Calculated properties

compound; space group; case; theory; isotropic ¹¹B hyperfine coupling a [MHz]; axial ¹¹B hyperfine coupling b (A∥ = a + 2b) [MHz]; quadrupole coupling eQVzz/h of ¹¹B [MHz]; net spin on the atom (in its Voronoi cell) [electrons]
BN; No. 216; N-on-B antisite defect, charge -1, spin 1/2, about Cs symmetry, nucleus: B with 4 N at 1.55 to 1.61 Å, 3.11 Å from the atom with the most spin, mean of 2 alike; DD-PBE0 on HSE06 geometries; 4.15; 1.36; 0.51; 0.003